Simulation summary

When the band of the bend of OH bonded to Si (mixed with the Si-O stretch of OH bonded to Si; motion of the slab's own bonds; the higher in wavenumber of 2 such; 2 modes per cell) at the reacting site after the step O-SiMe3* + MoO2Cl2 → O-MoO2Cl* + SiMe3Cl (earlier: SiMe3(NMe2) binds at O-H and loses NMe2 as HNMe2) on hydroxylated (101) face of α-cristobalite SiO₂ with 4.9 OH nm⁻² present as single silanols (cell area 1.6 nm²) is calculated with r²SCAN+rVV10 (remark: such values missed their lab check in r2SCAN+rVV10; the product may have lower forms), the harmonic wavenumber (intensity-weighted mean) is 986 cm-1.